| formula | symmetry | case | functional | remark | a_iso(¹¹⁹Sn) [MHz] | A_dip(¹¹⁹Sn) (A∥ = A_iso + 2A_dip) [MHz] |
|---|---|---|---|---|---|---|
| rutile SnO2 | #136 | osmium-for-tin substitution, charge +1, spin 3/2, about D2h symmetry, nucleus: Sn with 6 O at 2.05 to 2.12 Å, 3.72 Å from the atom with the most spin, mean of 4 alike | PBEsol on HSE06 geometries | the isotropic part lacks core polarization | -35.6 | -1.77 |